DFT results

| Crystal | Space group | Case | Functional | Remark | Highest optical phonon frequency at Γ [cm^-1] |
|---|---|---|---|---|---|
| CoAuCu | P3m1, no. 156 | +3% biaxial strain in the (11-20) plane | HSE06 | without LO-TO splitting | 204 |
| LaSc2Ga2 | I4/mmm, no. 139 | - | AM05 | without LO-TO splitting | 234 |
| Co7Ge | Fm-3m | - | HSE06 | without LO-TO splitting | 308 |
| In4N3Sb | R3m, no. 160 | - | PBEsol | without LO-TO splitting | 582 |